Computed values

## Nb6ON5 (I4/mmm)
SOGGA results
remark: doubtful: the cell and its end members may not have kept one structure
mixing energy relative to NbO and NbN in the Pm-3m structure: -58.16 meV atom⁻¹

## Nb3ON2 (P4/mmm)
SOGGA results
remark: doubtful: the cell and its end members may not have kept one structure
mixing energy relative to NbO and NbN in the Pm-3m structure: -83.75 meV atom⁻¹